Compound & Symmetry & Case & Theory & Remark & Lowest optical phonon at the zone centre (negative if imaginary) [cm⁻¹] \\
\hline
MnFe2Pb3 & Cmmm & - & PET-OMat-S (machine-learned potential) & - & -41.73 \\
Mg$_3$Pb$_4$S$_7$ & #166 & - & PET-MAD-S 1.6 (machine-learned potential) & - & 30.63 \\
ZrCo$_2$Sb & #194 & - & PBEsol & - & 95.89 \\
Pt$_3$Ni$_3$Zn$_2$ & #47 & - & SevenNet-0 (machine-learned potential) & - & 70.10 \\
C$_{16}$H$_{15}$ & #2 & P = 0.5 GPa & r²SCAN+D3(BJ) & - & 51.29 \\
ScPd8 & I4/mmm & - & PBEsol & - & 126.5 \\
TiCuFeAl & #216 & - & r2SCAN & - & 181.1 \\
Na$_3$VTe$_4$ & #160 & - & BEEF-vdW & - & 61.52 \\
K$_4$NiP$_2$ & #166 & - & PET-OMat-S (machine-learned potential) & not the ground state & 59.42 \\
CrFe2Ni5 & I4/mmm & - & SevenNet-0 (machine-learned potential) & - & 107.8 \\
Fe$_2$VCSn & #123 & - & PBEsol & not the ground state & 130.1 \\
Fe$_3$Pd$_2$Ni & #74 & - & PBEsol & - & 113.6 \\